DFT results

- wurtzite AlN, N-site O paired with the N vacancy (ON–VN), charge -1, spin 1/2, about Cs symmetry, nucleus: Al with 4 N at 1.88 to 1.91 Å, 3.44 Å from the atom with the most spin, mean of 2 alike: HSE06 hybrid DFT N↑ − N↓ in the atom's Voronoi cell 0.006 electrons, s-orbital spin population in the atom's PAW sphere 0.002 electrons, p-orbital spin population in the atom's PAW sphere 0.002 electrons
- 7 at.% F-doped silica glass (SiOF) modeled as Si36F8O68, reaction Si-F + H2O → Si-OH + HF of one molecule with one Si-F bond, one bond (1.58 Å) selected as representative, nearest neighbors of the attacked Si: F 1.58 Å, O 1.60 Å, O 1.60 Å, O 1.63 Å, leaving F bonded to 1 Si: rev-vdW-DF2 on r2SCAN+rVV10 geometries (remark: not checked against measurements; the glass is a bond-switching model) energy of the unreacted molecule adjacent to the bond vs. the isolated molecule and guest-free glass -0.42 eV
- MoF6 adsorbed on bare anatase TiO2(101), coverage 0.86 per nm², intact: rev-vdW-DF2//r2SCAN+rVV10 (remark: not checked against measurements; at best metastable, as a reacted form is lower in r2SCAN+rVV10) adsorption energy (negative if bound) -0.25 eV
- bare Ru(0001), reaction Hf(MeCp)2Me(OMe) → C14H19HfO* + H* (by C-H scission; Hf(MeCp)2Me(OMe) = methoxo(methyl)bis(methylcyclopentadienyl)hafnium) at a full inhibitor layer of trimethoxy(propyl)silane (bound by Si(nPr)(OMe)3 → SiC6H15O3* + ½ H2; 1.9 per nm²), 1.57 nm² cell, gas at 10 Pa: transition-state theory on r2SCAN+rVV10 (remark: not checked against measurements; a product has no bond to the surface, and might desorb; with estimated vibrations) log10 k_r (reverse reaction, k_r in s⁻¹) at 250 °C 4.1
- amorphous 5:1:6 indium-gallium-zinc oxide, O atom (bonded to 3 In at 2.14 to 2.21 Å), pristine, quenched model 2: LAK on r2SCAN geometries (remark: such values missed their lab check; a learned potential made the glass) ¹⁷O quadrupolar coupling constant C_Q -1.03 MHz
- gaseous SiF2(NH3)⁻, doublet, in loosely held pieces, anion of: amminedifluorosilicon: ωB97X-D3(BJ) (remark: the ion is at best metastable) vibrational zero-point energy 1.090 eV, lowest harmonic vibrational wavenumber 42 cm^-1, highest harmonic frequency ω_max 3592 cm^-1
- AlH(CH3)2 + NiCl2 → AlH(CH3)2Cl + NiCl reaction with all species adsorbed on Al/Ni-terminated NiAl(110): r2SCAN+rVV10//rev-vdW-DF2 (remark: the same calculation in rev-vdW-DF2 missed its lab check; only an estimate, as no saddle converged; further bonds break past the saddle) E_a relative to separately adsorbed reactants 1.11 eV
- COOH adsorbed on the Al/Co-terminated CoAl(110) surface: rev-vdW-DF2 (remark: this method missed its lab check) formation energy E_f with respect to gaseous H2O, CH4 and H2 0.88 eV
- alpha-quartz SiO2 (P3_221), Si-site Mg (MgSi), charge -1, spin 1/2, about C1 symmetry, nucleus: Mg with 4 O at 1.84 to 2.01 Å, part of the defect, 2.01 Å from the atom with the most spin: r2SCAN on HSE06 geometries (remark: HSE06, which gave the structure, may spread the hole too far; the isotropic part lacks core polarization) isotropic HFCC of magnesium-25 3.37 MHz, b(²⁵Mg) = (A∥ − a)/2 -0.11 MHz
- MoO2(C3H4O3)(OH)(H2O)⁻ (aq), octahedral, singlet, ligand bound by 1 alcohol O and 1 carboxyl O; ligand, in any protonation state: L-lactate: ωB97M-V/SMD//B3LYP-D4 with 12 explicit outer waters total intrinsic atomic orbital (IAO) charge on the outer waters -0.16 e
- InGaZnO4 (P2/m), Ga-site Al paired with a F interstitial (Al(Ga)–F(i)), cation-ordered structure, lowest-energy configuration for each charge state: r2SCAN meta-GGA (remark: not checked against measurements) Ω_rel for q = -1 with E_F at the valence-band maximum 3.0 Å3, ΔV_rel (q = -1, E_F = E_C) -0.1 Å3, ∂E^f/∂ε_biax, (001) plane, tensile ε > 0, q = -1, E_F = VBM -201 meV/%, slope of defect formation energy vs. tensile strain, uniaxial stress along [100], charge -1, Fermi level at the valence band edge -32 meV/%
- Hf(NMe2)4 adsorbed on β-Si3N4(0001) with 6.0 F and 6.0 NH per nm², coverage 0.67 per nm², intact: r2SCAN+rVV10 distortion energy of the surface on adsorption 0.01 eV, deformation energy of the adsorbate 0.03 eV, E_int between the deformed adsorbate and surface -0.74 eV, nonlocal dispersion contribution to the adsorption energy -0.55 eV
- single Ir adatom on a pseudomorphic Ru bilayer on Ir(111): transition-state theory on PBEsol with r2SCAN+rVV10's prefactor (remark: not checked against measurements; the added element's arrangement is assumed) single-path hopping rate in the most favourable direction at 25 °C 57 s⁻¹, single-path hopping rate in the most favourable direction at 100 °C 8000 s⁻¹, single-path hopping rate in the most favourable direction at 250 °C 2.2e+06 s⁻¹, single-path hopping rate in the most favourable direction at 400 °C 5e+07 s⁻¹
- unsupported (112) nanosheet comprising 8 cationic layers of t-ZrO2 (P42/nmc), top and bottom surfaces each with 3 H2O added per 37 Å², Miller indices of the 3.6 × 3.6 × 5.2 Å cell: r2SCAN+rVV10 (remark: the same calculation in HSE06 missed its lab check; it may have no barrier to the lower form; some molecules are loosely bound and turn easily; sensitive to the arrangement of H; only metastable; the k-mesh can miss a band edge) ionization energy from the bulk VBM averaged over both surfaces 7.24 eV
- F atom adsorbed on the Si-terminated CoSi2(111) surface: RPBE//rev-vdW-DF2 (remark: the same calculation in rev-vdW-DF2 missed its lab check) adsorption energy E_ads (negative = bound) -4.53 eV, formation energy referenced to gas-phase HF and H2 -0.85 eV
- Σ3 ATGB with boundary planes (110) and (114) and tilt axis [1-10] in cubic rock-salt MgO: HSE06 hybrid DFT (remark: not checked against measurements) interfacial work of separation 1.92 J/m²